First-principles data

Compound, Space group, System, Theory, Remark, Result
As6SSe4Te4, -, "sheet, on the lattice of Sb6SSe4Te4", PBEsol, "doubtful: a control may not isolate what it is meant to, or may not be quite as described", hole mass (harmonic mean over directions) 0.955 m_e
RbLiNb2O6, R3, -, r2SCAN, -, hole mass (harmonic mean over directions) 3.157 m_e
Al3 B4 N7, Cm, pressurized to 4 GPa, LDA, -, hole mass (harmonic mean over directions) 1.143 m_e
Cl3 Ge2 Hg2 N3, R3, -, PBEsol+D3, -, hole mass (harmonic mean over directions) 0.881 m_e
Ba1 Hf4 O12 Pb1 Sr2, I4/mmm, "+1% biaxial strain parallel to (001), zero out-of-plane strain", PBEsol, doubtful, hole mass (harmonic mean over directions) 1.291 m_e
Al1 La2 Lu1 O6, C2/m, [001] axis strained uniaxially by -1.6%, LDA, -, "hole mass (harmonic mean over directions) 1.387 m_e; energy relative to the unstrained cell 2.750 meV/atom; uniaxial stress, positive in tension -4.302 GPa"
Mo1 Se1 Te1, -, "two-dimensional (2D) nanosheet, uniaxial strain of +1.5% in the sheet plane, transverse to the shortest primitive vector, no Poisson relaxation", PBE, doubtful, hole mass (harmonic mean over directions) 0.797 m_e
TaNbO5, Pm, +0.75% uniaxial strain along [001], PBE, doubtful: the cell's symmetry or starting geometry may have kept it from a lower structure, "hole mass (harmonic mean over directions) 2.195 m_e; energy relative to the unstrained cell 0.246 meV/atom; uniaxial stress, positive in tension 0.805 GPa"
Al3 As2 In2 P3, R3m, +1.6% biaxial strain parallel to (0001), SCAN, -, hole mass (harmonic mean over directions) 0.262 m_e
Br1 Ge2 I1 P2 Sn2, -, "two-dimensional (2D) nanosheet, biaxial in-plane strain ε = -1.5%", PBE, -, hole mass (harmonic mean over directions) 0.343 m_e
Al2 Ga4 P3 Sb3, P4̄m2, lattice parameters set to Ga₄Al₂P₃As₃ values, LDA, -, hole mass (harmonic mean over directions) 0.180 m_e
C3 Si2 Sn1, P3m1, -, PBE, -, hole mass (harmonic mean over directions) 0.491 m_e; shear modulus (Hill average) 130.4 GPa; Young's modulus (Hill average) 312.9 GPa; elastic constant C11 365.2 GPa; elastic constant C12 83.26 GPa